With SevenNet-0 (machine-learned potential), we obtain for Zn2Si2As3Sb (C2) a polycrystalline shear modulus in the Voigt-Reuss-Hill approximation of 16.54 GPa, a VRH-averaged elastic modulus E of 45.57 GPa, a Hill-averaged Poisson ratio of 0.378, an aggregate compressional wave velocity V_P of 4.238 km s⁻¹, a shear sound speed (polycrystalline) of 1.879 km s⁻¹ and a θ_D from elastic constants of 220.0 K. With LDA, we obtain for Hf2Ta2S5Se3 (P3m1) (under an applied pressure of 1.5 GPa) a DOS within ~0.4 eV of E_F of 0.356 states/eV per atom. With PBEsol, we obtain for Rh3GaGe2 (P6/mmm) a mass per unit volume of 8.876 g/cm^3, a mean nearest-neighbour distance of 2.523 Å, a lattice parameter a of 5.402 Å, a c-axis lattice parameter of 3.876 Å and an average of the 10 shortest interatomic distances from the Rh site of 2.616 Å. In the lab, Sc2O3 (body-centred cubic, Ia-3) shows a density of 3.864 g/cm³. Calculations on scandium(III) oxide (Pbca) with HSE06 yield a lattice parameter a of 5.326 Å, a b of 5.551 Å, a c-axis lattice parameter of 15.46 Å, a mass per unit volume of 4.008 g/cm^3, a mean nearest-neighbour distance of 2.060 Å and a d_min(Sc–any atom) of 2.048 Å. With PBEsol, we obtain for Ca2AuO2Cl (R-3m) a polycrystalline shear modulus in the Voigt-Reuss-Hill approximation of 22.50 GPa, a VRH-averaged elastic modulus E of 60.55 GPa, a second-order elastic constant C11 of 100.9 GPa, a second-order elastic constant C12 of 54.19 GPa and a second-order elastic constant C13 of 40.99 GPa. Calculations on PbCd6S3Se4 (R3m) with PET-OMAD-S (machine-learned potential) yield a polycrystalline shear modulus in the Voigt-Reuss-Hill approximation of 29.27 GPa, a VRH-averaged elastic modulus E of 76.94 GPa, a second-order elastic constant C11 of 105.5 GPa, a second-order elastic constant C12 of 48.98 GPa, a second-order elastic constant C13 of 52.52 GPa and a second-order elastic constant C33 of 101.9 GPa. Calculations on Pt4NiCu5 (P4/mmm) ((001)-plane biaxial strain: +2%) with EAM (force field) (remark: doubtful: it relaxed to a cell whose proportions differ from the given one's by over 8%) yield an atomic volume of 13 Å3/atom. With r2SCAN, we obtain for CaZrSeO6 (P312) a polycrystalline shear modulus in the Voigt-Reuss-Hill approximation of 51.64 GPa, a VRH-averaged elastic modulus E of 133.9 GPa, a second-order elastic constant C11 of 251.4 GPa, a second-order elastic constant C12 of 130.7 GPa and a second-order elastic constant C13 of 54.66 GPa. Calculations on HfMn3Ga8 (P3m1) with PBEsol yield a power reflection coefficient at 589 nm of 59.92 %, an optical constant n at 589 nm of 3.336, an absorption index k at 589 nm of 3.807, an optical constant n at 193 nm of 0.757 and an absorption index k at 193 nm of 2.696. Calculations on Sr2PtAuGa12 (I4/mmm) ((100)-plane biaxial strain: +3%) with r2SCAN yield an atomic volume of 20 Å3/atom. With rev-vdW-DF2, we obtain for AlBiTe (Cmc21) a DOS within ~0.2 eV of E_F of 0.220 states/eV per atom. With LDA, we obtain for tin(II) chloride (Fm-3m) an E − E(Pnma) of 42.70 meV/atom. Calculations on Sb2O2Se (Immm) with PBEsol yield a DOS within ~0.2 eV of E_F of 0.079 states/eV per atom. Calculations on Ti4ZnRh (P4/nmm) (at 16 GPa) with WC yield a DOS within ~0.4 eV of E_F of 0.692 states/eV per atom. Calculations on Mo3Co2Cu3 (R32) with MACE-MPA-0 (machine-learned potential) yield a second-order elastic constant C44 of 85.96 GPa, a Hill-averaged Poisson ratio of 0.364, an aggregate compressional wave velocity V_P of 5.778 km s⁻¹, a shear sound speed (polycrystalline) of 2.669 km s⁻¹ and a θ_D from elastic constants of 377.8 K. With HSE06, we obtain for Sr2HfNbS6 (P4/mmm) (remark: doubtful: it includes the strain energy of another functional's geometry) a formation energy of -1.6 eV per atom.